DFT results

[r²SCAN] Mg2O8Sb2Sr [R-3], biaxial ε∥ = +2.25%, (0001) plane: theoretical smallest direct gap = 2.511 eV
[HSE06] Zn4S3Te [R3m], at 6 GPa: theoretical smallest direct gap = 1.322 eV